First-principles data

Compound & Space group & Functional & Result \\
\hline
Li₂TiTeO₆ & R3 & r²SCAN & ΔEf -2.2 eV per atom \\
Lu₂NiSn₆ & Cmmm & GGA-PBE & ρ_calc 8.65 g/cm³; decomposition energy (negative if stable) -9 meV per atom; cohesive energy (E_coh) 3.95 eV per atom; density of states at the Fermi energy 0.38 per eV per atom \\
KOH & Cmc2₁ & r2SCAN+rVV10 & calculated E_gap 4.6 eV \\
PbGeTe₃ & P3̄1m & r2SCAN+rVV10 & V/N 33 Å^3/atom \\